Simulation summary

Crystal; System; Functional; Remark; Result
a free-standing (0001) film of 6 cation layers cut from wurtzite (P63mc) AlN; 2×2 cell, with 1 × (OH⁻ added on the positive face and H⁺ added on the negative face) per 33 Å² cell; r²SCAN+rVV10; "not checked against measurements; it may have no barrier to the lower form; only metastable"; "mean bond length in cation layer 1 (counted from the polarization's positive face) 1.899 Å; mean bond length in cation layer 2 (counted from the polarization's positive face) 1.865 Å; mean bond length in cation layer 3 (counted from the polarization's positive face) 1.855 Å; mean bond length in cation layer 4 (counted from the polarization's positive face) 1.844 Å; mean bond length in cation layer 5 (counted from the polarization's positive face) 1.843 Å; mean bond length in cation layer 6 (counted from the polarization's positive face) 1.841 Å"
free-standing wurtzite (P6_3mc) ZnO(0001) slab with 6 cation layers; 2×2 supercell, 1 Cl⁻ adsorbed on the positive surface and as many H⁺ on the negative surface per 36 Å² cell; r²SCAN+rVV10; not checked against measurements; "mean bond length in cation layer 1 (counted from the polarization's positive face) 1.990 Å; mean bond length in cation layer 2 (counted from the polarization's positive face) 1.949 Å; mean bond length in cation layer 3 (counted from the polarization's positive face) 1.947 Å; mean bond length in cation layer 4 (counted from the polarization's positive face) 1.948 Å; mean bond length in cation layer 5 (counted from the polarization's positive face) 1.948 Å; mean bond length in cation layer 6 (counted from the polarization's positive face) 1.928 Å"
a free-standing (100) film of 12 cation layers cut from tetragonal (P42/nmc) Hf0.5Zr0.5O2; indexed on a 3.6 × 3.6 × 5.2 Å cell, Hf and Zr in alternate planes, bare; r²SCAN+rVV10; not checked against measurements; "mean bond length in cation layer 1 (counted from the surface, mean of both faces) 2.108 Å; mean bond length in cation layer 2 (counted from the surface, mean of both faces) 2.137 Å; mean bond length in cation layer 3 (counted from the surface, mean of both faces) 2.111 Å; mean bond length in cation layer 4 (counted from the surface, mean of both faces) 2.138 Å; mean bond length in cation layer 5 (counted from the surface, mean of both faces) 2.127 Å; mean bond length in cation layer 6 (counted from the surface, mean of both faces) 2.139 Å"
isolated slab of 4 cation layers cleaved from bulk brookite TiO2 parallel to (210); indexed with a = 9.2 Å, b = 5.4 Å, c = 5.1 Å, coverage of 4 H2O per 73 Å² on each surface; r²SCAN+rVV10; "not checked against measurements; sensitive to the arrangement of H"; "mean bond length in cation layer 1 (counted from the face with the higher vacuum level) 1.940 Å; mean bond length in cation layer 2 (counted from the face with the higher vacuum level) 1.944 Å; mean bond length in cation layer 3 (counted from the face with the higher vacuum level) 1.943 Å; mean bond length in cation layer 4 (counted from the face with the higher vacuum level) 1.938 Å"